trigonal Th₃Sc₃Zr₄Pt₇Au₃Pb₇Sn₃ (space group P3m1) was studied in r2SCAN+rVV10, where its crystallographic density D_x equals 12.19 g/cc, its energy relative to the most stable decomposition products equals 174 meV/atom, its E_coh per atom equals 5.49 eV/atom and its D(E_F) equals 0.19 per eV per atom.
Within r2SCAN, monoclinic OsPTe (space group P2₁/c) is found to have a cell volume per atom of 18.8 Å3/atom.
Within HSE06, orthorhombic MgRe₂N₄ (space group Pnnm) is found to have a calculated bandgap energy of 0.85 eV.
orthorhombic ZrNb₇In₂₀ (space group Cmcm) was studied in r2SCAN, where its ΔH_f equals -0.17 eV/atom.
Within r2SCAN, the orthorhombic Zn₂NCl(100) surface (space group Pna2₁) is found to have an ionization energy of 5.85 eV.
monoclinic Li₂GdSiN₃ (space group C2/m) was studied in r2SCAN, where its magnetic moment equals 0.00 μB/atom.
trigonal PdTi₄Te₈ (space group P3m1) was studied in r2SCAN, where its cell volume per atom equals 27.3 Å3/atom.
orthorhombic Cs₂ZnTe₂ (space group Ibam) was studied in r2SCAN+rVV10, where its bulk modulus K equals 18 GPa.